First-principles data

Pd5AuAs [P4/mmm]; HSE06; density of states N(E) averaged over approximately E_F ± 0.4 eV 0.350 states/eV per atom
BaMgPF [P4/nmm], (101) surface, 7.8 Å film; r2SCAN; calculated lowest direct bandgap 1.964 eV